First-principles data

DFT-PBEsol predicts that the (110) tetragonal stannic sulfide surface (I-42d) (8.1 Å thick layer) has an electron affinity of 4.89 eV. Measurements on SnS2 (P-3m1) find an electron affinity of 4.16 eV (single crystal, 300 K, slight surface contamination, possible band bending, XPS and IPES). PBE+D3(BJ) gives a sheet of MoWS4 (C2/m) (2 layers) an electron affinity of 4.12 eV. DFT-PBEsol gives the (001) surface of La2SO6 (C2/c) (15.9 Å film) an electron affinity of 0.96 eV. PBE+D3(BJ) predicts that a two-dimensional crystal of monoclinic HfPt2S6 (C2/m) (1L) has an electron affinity of 4.76 eV. DFT-PBEsol predicts that the (001) huebnerite manganese tungsten oxide surface (10.0 Å thick layer) has an electron affinity of 4.45 eV. HSE06@PBE gives the (110) monoclinic ordered Si0.5Ge0.5 surface (C2/c) (film thickness: 9.9 Å, termination: H) an electron affinity of 3.16 eV. DFT-HSE06 gives the (010) monoclinic ordered GeSe0.5Te0.5 surface (Cm) (6.1 Å thick layer) an electron affinity of 4.16 eV. DFT-r2SCAN gives the (110) zinc-blende indium monoantimonide surface (9.3 Å thick layer) an electron affinity of 3.79 eV. Experiment gives it an electron affinity of 4.59 eV (single crystal, (110) face, photoelectric threshold minus gap).